DFT results

| compound | symmetry | system | method | remark | result |
|---|---|---|---|---|---|
| Ti8In | I4/mmm | - | vdW-DF-cx | - | density of states within about 0.4 eV of the Fermi level 1.280 states/eV per atom |
| Ca5Pd2Ge | Fmmm | neutral Ca vacancy (site 1 of 3), 32-atom cell | DFT-PBEsol | - | density of states within about 0.4 eV of the Fermi level 0.483 states/eV per atom |
| ordered HfSb0.25As0.5P0.25 | P-6m2 | tin dopant on an antimony site, 1 out of 4 | rev-vdW-DF2 | - | density of states within about 0.4 eV of the Fermi level 0.328 states/eV per atom |
| W2ReO9 | Cmmm | niobium dopant on a tungsten site, 1 out of 4 | DFT (r2SCAN) | - | density of states within about 0.4 eV of the Fermi level 0.095 states/eV per atom |
| AgInSe2 | R-3m | scandium dopant on a silver site, 25% Sc substitution | DFT-PBEsol | - | density of states within about 0.4 eV of the Fermi level 0.267 states/eV per atom |
| ordered ZrPtSe3.5Te0.5 | P3m1 | tantalum dopant on a zirconium site (site 1 of 2), 1 out of 6 | GFN1-xTB (tight binding) | doubtful: it relaxed to a cell whose proportions differ from the given one's by over 8% | density of states within about 0.4 eV of the Fermi level 0.702 states/eV per atom |
| TaTi2O6 | P42/mnm | - | BLYP | - | density of states within about 0.4 eV of the Fermi level 0.440 states/eV per atom; spin polarisation near the Fermi level 47.48 %; largest spin moment on one atom 0.411 μB |
| fluorite-type PtSn2 | Fm-3m | Ca substituting for Pt, 1 in 8 | r2SCAN+D3(BJ)-ATM | - | density of states within about 0.4 eV of the Fermi level 0.363 states/eV per atom |
| SrAu4ZnIn | I-4m2 | neutral interstitial oxygen, 28 atoms/cell | r2SCAN+D4 | - | density of states within about 0.4 eV of the Fermi level 0.281 states/eV per atom |
| PtSeTe | P-3m1 | - | r2SCAN+D3(BJ) | - | density of states within about 0.4 eV of the Fermi level 0.313 states/eV per atom |
| Mg2IrSi2 | P4/mbm | neutral Ir vacancy, 40-atom cell | DFT-PBEsol | - | density of states within about 0.4 eV of the Fermi level 0.215 states/eV per atom |
| Ba4SrCa2 | R-3m | Ta substituting for Ca, 25% Ta | hybrid DFT (HSE06) | - | density of states within about 0.4 eV of the Fermi level 1.220 states/eV per atom |
| BaSrGe3 | C2/c | bismuth dopant on a germanium site (site 2 of 3), 1 out of 18 | r2SCAN+SOC | - | density of states within about 0.4 eV of the Fermi level 0.385 states/eV per atom |
| WPd2Ag | P4/mmm | gold dopant on a silver site, 25% Au substitution | AM05 | - | density of states within about 0.4 eV of the Fermi level 0.561 states/eV per atom |
| Co2Al5 | P6_3/mmc | rhodium dopant on a cobalt site (6-fold site), 1 out of 8 | vdW-DF | doubtful: the average over energy may be far from the value at the Fermi level itself, and can even change the other way | density of states within about 0.4 eV of the Fermi level 0.266 states/eV per atom |
| YCr2O6 | P-31m | - | DFT (r2SCAN) | - | density of states within about 0.4 eV of the Fermi level 0.417 states/eV per atom; spin polarisation near the Fermi level 100 %; largest spin moment on one atom 1.580 μB |
| PtPS | P2_13 | bromine dopant on a sulfur site, 1 out of 16 | MN12-L | - | density of states within about 0.4 eV of the Fermi level 0.434 states/eV per atom |
| Pt2Cu4Al9 | R3 | lead dopant on a platinum site (site 2 of 2), 1 out of 4 | DFT (r2SCAN) | - | density of states within about 0.4 eV of the Fermi level 0.262 states/eV per atom |
| Zr5Ag | P4/mmm | - | optB86b-vdW | - | density of states within about 0.4 eV of the Fermi level 1.117 states/eV per atom |
| Zr2MoSi2 | P4/mbm | neutral Zr vacancy, 30-atom cell | hybrid DFT (HSE06) | - | density of states within about 0.4 eV of the Fermi level 0.368 states/eV per atom |
| La2HfRh4Ge3 | P-4m2 | - | optB88-vdW | - | density of states within about 0.4 eV of the Fermi level 0.585 states/eV per atom |
| MgPtCu4 | F-43m | neutral copper-site vacancy, 24 atoms/cell | r2SCAN+SOC | - | density of states within about 0.4 eV of the Fermi level 0.352 states/eV per atom |
| Ba2Pd4AuSb3 | P-4m2 | neutral palladium-site vacancy (site 2 of 3), 30 atoms/cell | DFT-PBEsol | - | density of states within about 0.4 eV of the Fermi level 0.517 states/eV per atom |
| Ta2W3S10 | P1 | O substituting for S (site 10 of 10), 1 in 20 | rVV10 | - | density of states within about 0.4 eV of the Fermi level 0.339 states/eV per atom |